adsorbate-free Ge(100) with buckled Ge-Ge dimers in a p(2×2) arrangement, surface Ge atom (bonded to 3 Ge; level with the surface's top heavy atom; one of 4 alike) by HSE06 ΔSCF on r2SCAN+rVV10 geometries (remark: a 3p hole stands in for the 3d one) => core-level Ge 3d5/2 binding energy (from the vacuum level, calibrated to one measured line) 33.35 eV, core-level Ge 3d5/2 binding-energy shift (relative to the substrate's own line) -0.47 eV
dimer-reconstructed Si0.5Ge0.5(100) bearing OH on Si and H on Ge in all dimers, in an alternating left-right pattern along the row, surface Ge atom (bonded to H and 2 Ge, and to In of the adsorbate; 1.3 Å below the adsorbate-free surface's top heavy atom) beside reacted InMe3 (split into C2H6In (on Ge and O) and CH3 (on Si)), θ = 0.82 nm⁻² by HSE06 ΔSCF on r2SCAN+rVV10 geometries (remark: its lab check passed, but had no case like this; one random arrangement of the alloy; a 3p hole stands in for the 3d one; other products may be lower) => core-level Ge 3d5/2 binding energy (from the vacuum level of the adsorbate-free surface, calibrated to one measured line) 33.44 eV, core-level Ge 3d5/2 binding-energy shift (relative to the substrate's own line) 0.02 eV